Computed values

crystal; case; theory; remark; result
amorphous InGaZnO₄ with a surface OH concentration of 6.9 per nm²; "reaction O-Zr(NEtMe)3* + H2O → O-Zr(NEtMe)2(OH)* + HNEtMe (co-reactant's ligand exchange; following O-H* + Zr(NEtMe)4 → O-Zr(NEtMe)3* + HNEtMe; the grafted Zr is bonded to one O and one OH of the surface), surface supercell of 1.16 nm²"; HSE06-D3(BJ)//r²SCAN+rVV10; "not checked against measurements; one patch of a glass that a learned potential made"; "adsorption energy before reaction (negative if bound) -0.87 eV; reaction energy (from the separated reactants to the separated products) -1.00 eV; reaction energy (from the separated reactants to the separated products, at the best site found) -1.61 eV; reaction energy (from the separated reactants to the adsorbed products, before desorption) -1.55 eV; desorption energy of the gaseous product 0.55 eV"
Cl-terminated Si(001)-(2×1) except at the reaction site; reaction GaCl3(g) → GaCl2* + Cl* (dissociative adsorption) at the two atoms of one dimer (bare Si and bare Si), surface supercell of 2.36 nm²; r²SCAN+rVV10; not checked against measurements; "adsorption energy before reaction (negative if bound) -1.10 eV; reaction energy (from the separated reactants to the product) -2.44 eV"